Calculated properties

When Fm-3m YN(100) on Fm-3m CdO(100) is calculated with r²SCAN+rVV10 with HSE06 band edges, the VBO (film relative to the substrate) is 1.64 eV and the CBO (film relative to the substrate) is 1.82 eV.
When I-42d SiO2(101) on P212121 As2O5(101), fit 2 is calculated with r²SCAN+rVV10 with HSE06 band edges, the VBO (film relative to the substrate) is -0.630 eV and the CBO (film relative to the substrate) is 3.41 eV.